Simulation summary

orthorhombic WMoTe4 (Pmn2_1, #31), ultrathin sheet, 4 layers by PBE+D3(BJ) → cleavage energy 0.59 J/m2
orthorhombic Si2SnGe (Pmm2, #25) by DFT (PBE) → density 4.153 g/cm³, mean distance to the nearest neighbour 2.474 Å, mean distance from Ge to its 4 nearest neighbours 2.546 Å, mean distance from Sn to its 4 nearest neighbours 2.612 Å
tetragonal LiTi2O4 (I4_1/amd, #141), neutral O vacancy (V_O), 28-atom cell by DFT (PBEsol) → density of states within about 0.4 eV of the Fermi level 0.391 states/eV per atom
Mg2Zn, film, in (001) orientation,, about 14 Å thick, with Ag for the outermost Mg by DFT (PBEsol) → work function 4.24 eV